Computed values

As measured, InSb (F-43m) has an electron affinity of 4.69 eV. With r2SCAN meta-GGA, we obtain for wurtzite indium antimonide(101̄0) (11.9-Å-thick slab) an electron affinity (EA) of 3.92 eV.

Calculations on a sheet of InGaSe2 (R3m) (2 layers) with DFT-LDA (remark: doubtful) yield an electron affinity (EA) of 4.77 eV.

Calculations on the (11-20) surface of HgZnS2 (R3m) (7.9 Å film) with HSE06@PBE yield an electron affinity (EA) of 4.18 eV.

With r²SCAN+D3(BJ), we obtain for a sheet of P2Se3 (P21/c) (1 layer) an electron affinity (EA) of 3.59 eV.

Calculations on a (111) film of Ag2O (about 8 Å thick, with Se for the outermost O) with revPBE yield an electron affinity (EA) of 4.36 eV.

Calculations on a 2D sheet of Ga₂TeSe (R3m) (3L) with PBEsol+D3 (remark: doubtful) yield an electron affinity (EA) of 4.86 eV.

With r2SCAN meta-GGA, we obtain for the (0001) surface of alpha-quartz BeF2 (P3121) (8.8 Å film) an electron affinity (EA) of 2.16 eV.

With r2SCAN meta-GGA, we obtain for InGaAlBSb₄(010) (Cm) (4.3-Å-thick slab) an electron affinity (EA) of 3.97 eV.

Measurements on CdSnAs2 (I-42d) find an electron affinity of 4.9 eV. With rSCAN, we obtain for a (112̄0) slab of cadmium tin arsenide (CdSnAs₂) (R3̄m) (4.0-Å-thick slab) an electron affinity (EA) of 3.97 eV.

Calculations on a sheet of BiSbSe3 (R3m) (2 layers) with r²SCAN+rVV10 (remark: doubtful) yield an electron affinity (EA) of 5.08 eV.

Calculations on the (110) surface of AgInTe2 (I-42d) (9.3 Å film) with r2SCAN meta-GGA yield an electron affinity (EA) of 4.12 eV.

Calculations on a 2D sheet of magnesium calcium zinc chloride Mg₄CaZnCl₁₂ with DFT (PBEsol) yield an electron affinity (EA) of 3.12 eV.

Calculations on a 2D sheet of Bi₄Sb₂Te₉ with DFT-LDA yield an electron affinity (EA) of 4.64 eV.

Calculations on Al₅P₄As(112̄0) (R3m) (7.9-Å-thick slab) with HSEsol yield an electron affinity (EA) of 4.16 eV.

With HSE06@PBE, we obtain for a 2D sheet of stibnite-type bismuth sulfide (thickness 1 layer) an electron affinity (EA) of 4.14 eV.

With HSE06 hybrid DFT, we obtain for a 2D sheet of MoSTe (P3̄m1) (3L) (remark: doubtful) an electron affinity (EA) of 3.42 eV.